DFT (r2SCAN) gives LaSc5SiSe3S2 (Cm, No. 8) a formation enthalpy of -1.8 eV per atom.

DFT (PBEsol) predicts that Cs2UO2Br4 (C2/m, No. 12) has a B_0 of 13 GPa.

DFT (PBEsol) gives GdPdSn (P-62m) a total magnetic moment per atom of 2.4 μ_B/atom.

DFT (PBEsol) predicts that IrO2 (iridium oxide) (P4_2/mnm, No. 136) has a C33 of 667.1 GPa, a C44 of 112.2 GPa and a Poisson's ratio from the Hill-averaged bulk and shear moduli of 0.344.